DFT results

Crystal & Space group & Case & Method & Result \\
\hline
ScAl4P3Se3 & Pmm2 & - & LDA & hole mass (harmonic mean over directions) 0.803 m_e \\
CsK$_{3}$AuCl$_{3}$ & Pm-3m & (111) biaxial strain, ε = -3% & LDA & volume 31.9 Å³ per atom \\